[PBEsol] MoNbV2 in P4/mmm, #123, fixed V2NbFe cell (remark: without LO-TO splitting): highest optical phonon frequency at Γ = 324 cm^-1